Computed values

Compound	Space group	System	Functional	Remark	Result
Mg3CdGe2Si2N8	P1	on the lattice of Mg3ZnGe2Si2N8	DFT-r2SCAN	-	harmonic average of the effective mass of holes over crystal directions 1.148 m0
ZrSSe	-	nanosheet, in-plane εxx = εyy = +3%	DFT (LDA)	-	harmonic average of the effective mass of holes over crystal directions 0.197 m0; E(ε) − E(0) 19.43 meV per atom; average in-plane stress (tensile positive) 2.509 N/m
InGaAl2O6	#8	biaxially strained by +0.75% in the (010) plane	DFT-PBEsol	doubtful	harmonic average of the effective mass of holes over crystal directions 3.266 m0
ordered W0.25Mo0.75S2	#44	-	PBE+D3(BJ)	-	harmonic average of the effective mass of holes over crystal directions 0.697 m0
BaSrW2O8	#82	-	DFT (LDA)	doubtful	harmonic average of the effective mass of holes over crystal directions 2.381 m0
K2TaNbO6	P4mm	+0.75% uniaxial strain along [100]	optB88-vdW	-	harmonic average of the effective mass of holes over crystal directions 1.512 m0
Ag4FCl3	#123	biaxially strained by -1% in the (110) plane	DFT-PBEsol	-	harmonic average of the effective mass of holes over crystal directions 0.657 m0; E(ε) − E(0) 1.024 meV per atom; ⟨σ∥⟩ (tension positive) -0.792 GPa
HfSSe	-	nanosheet	LDA (VWN)	-	harmonic average of the effective mass of holes over crystal directions 0.184 m0